First-principles data

A carbon–yttrium defect pair (C<sub>Al</sub>–Y<sub>Al</sub>) in α-aluminum oxide in R-3c, No. 167 (defect charge -1, C1 point symmetry) was studied in HSE06 at r²SCAN's lattice (remark: the structure may be metastable in r2SCAN), where its mean distance from C to 2 O neighbours (for the defect's C) equals 1.462 Å.

Within PBEsol ΔSCF on r²SCAN+rVV10 geometries, a Ta atom (bonded to 5 Cl, and to O of the surface) of intact adsorbed TaCl5 on β-Si<sub>3</sub>N<sub>4</sub>(0001) surface with 6.0 OH and 6.0 NH groups per nm² (surface coverage 0.67 nm⁻²) (remark: its lab check passed, but had no case like this; the surface is metastable, as it has a lower form; its calibration, in a metal, may not carry over; a bond of the surface opens; less sure, as electrons probably drifted into a level that the hole pulls down; less sure for a transition metal in a compound) is found to have a core-level Ta 4f7/2 binding energy (from the vacuum level of the adsorbate-free surface, calibrated to one measured line) of 31.66 eV.

Within HSE06 on r²SCAN geometries, Si2N2O in Cmc21 (sinoite structure, axes c < b < a, in tension along [100], other stresses relaxed) (remark: past the first instability in r2SCAN; on a coarse k-mesh that may miss the band edges) is found to have a band gap (at r2SCAN's highest stress) of 1.76 eV.

Cleavage along a (100) plane doped with Al at Ti sites in TiN (titanium mononitride) in Fm-3m, No. 225 (1 Al per 4 primitive 2D cells (2.79 nm⁻²), neutral cell, cleavage plane between layers 2.12 Å apart, both faces expose Ti and N) was studied in r2SCAN meta-GGA (remark: not checked against measurements), where its change in the rigid work of separation per Al atom (from the pure crystal's) equals -0.04 eV, its peak traction (in rigid separation) equals 32.0 GPa and its relative change in the peak traction (from the pure crystal's) equals -0.3 %.

A Ga atom (bonded to 4 O and 1 H; to 5 O without the defect; 1.92 Å from the defect) at an O vacancy holding two H (charge +2; as one H on metal and a hydroxyl; the missing O was bonded to 3 Ga; nearest metals Ga at 1.7 Å, Ga at 2.1 Å, Ga at 2.9 Å, Ga at 3.3 Å and Ga at 3.4 Å) in glassy Ga<sub>2</sub>O<sub>3</sub> was studied in r2SCAN meta-GGA (remark: not checked against measurements; a learned potential made the glass; without the cell's charged background, about 0.2 eV higher per unit of positive charge; with the core hole its sign may differ), where its initial-state Ga 1s binding-energy shift (relative to its element's mean in the defect-free film) equals 0.54 eV and its initial-state Ga 1s binding-energy shift (relative to the same atom without the defect) equals 0.50 eV.

The removal of one surface atom as CO(g) on diamond(100)-(2×1), with one H on each dimer atom, after adsorbing 7.9 O per nm² (1.01 nm² cell) was studied in HSE06//r²SCAN+rVV10 (remark: not checked against measurements; an upper bound), where its removal energy (at the easiest site found, with any ligands taken from the surface) equals 4.46 eV.

Within r2SCAN meta-GGA, an O atom (bonded to 2 Ga and 1 Zn; 3.34 Å from the defect) at an O vacancy (charge +2; the missing O was bonded to 3 Ga and 1 Zn; nearest metals Ga at 2.4 Å, Ga at 2.4 Å, Ga at 2.5 Å, Zn at 2.7 Å and Zn at 3.0 Å) in amorphous ternary oxide containing gallium and zinc in a mole ratio of 2 to 1 (remark: such values missed their lab check; a learned potential made the glass; includes a lasting rearrangement of the glass) is found to have a quadrupole coupling C_Q of ¹⁷O of 5.26 MHz and a field-gradient asymmetry η of 0.82.

Within r2SCAN meta-GGA, cleavage through a sheet of interstitial C in the (10-10) plane of TaN in P-6m2 (WC-type structure, 2.95 C per nm² or 1 per 4 primitive cells of the plane, neutral cell, cut between atomic planes 1.70 Å apart, with N outermost on one side and Ta on the other, with C in the crystal before cleaving) (remark: r2SCAN probably overstates the clean faces' magnetism) is found to have a Bader charge of C of -0.33 e, a shortest C-N distance of 1.303 Å and an expansion normal to the sheet of 0.24 Å.

Within ωB97M-V/SMD//B3LYP-D4, the intermediate minimum along the reaction coordinate for Al–N scission by HF in the water-solvated AlN model cluster AlCl2(H2O)-NHAl(OH)2(H2O) (3 further explicit waters, etchant at 1 mol/L, a path on which the metal first binds the new group; at this point: with the bond whole and a new group other than water on the metal) is found to have a Al-N Wiberg bond order (bond to the leaving group) of 0.43, an intrinsic atomic orbital charge on the central Al of 1.24 e, an intrinsic atomic orbital charge on the leaving N of -1.03 e and a Al-F Wiberg bond order (new bond) of 0.43.

Within r2SCAN meta-GGA, an In atom (with a share of the trapped electrons; neighbours O at 2.10, 2.13, 2.26, 2.36 and 2.36 Å; nearest metal Zn at 3.00 Å; 2.18 Å from the defect) at an O vacancy (charge 0; the missing O was bonded to 2 In and 2 Zn; nearest metals Zn at 1.8 Å, In at 2.2 Å, In at 2.2 Å, Zn at 2.4 Å and Zn at 3.1 Å) in amorphous ternary oxide containing indium and zinc in a mole ratio of 1 to 3 (remark: such values missed their lab check, which had only other elements; a learned potential made the glass; it may ionize in a larger cell) is found to have a quadrupole coupling C_Q of ¹¹⁵In of -295 MHz and a field-gradient asymmetry η of 0.54.

Within r²SCAN with half a core hole, an O atom (neighbours Ga at 1.82 Å (which has 4 O), Zn at 1.99 Å (4 O), Zn at 2.07 Å (4 O), Zn at 2.10 Å (4 O)) in amorphous ternary oxide containing gallium and zinc in a mole ratio of 1 to 5 (pristine, quenched model 5, 1 eV broadening, energies calibrated against the measured ZnO peak) (remark: such values missed their lab check; a learned potential made the glass) is found to have an onset of the O K-edge absorption (where the cross-section reaches 0.25 Mb) of 532.48 eV, a centroid of the O K-edge absorption (over 528 to 548 eV) of 539.04 eV, a peak energy of the O K-edge absorption (1st of 3 peaks) of 535.1 eV, a peak energy of the O K-edge absorption (2nd of 3 peaks) of 538.4 eV and a peak energy of the O K-edge absorption (3rd of 3 peaks) of 545.4 eV.

Li on Al's site in wurtzite AlN in P63mc (charge 0, spin 1, about Cs symmetry, nucleus: Al with 4 N at 1.87 to 1.89 Å, 1.89 Å from the atom with the most spin, mean of 2 alike) was studied in r²SCAN on HSE06 geometries (remark: the isotropic part lacks core polarization), where its isotropic ²⁷Al hyperfine coupling a equals -13.5 MHz and its axial ²⁷Al hyperfine coupling b (A∥ = a + 2b) equals 0.46 MHz.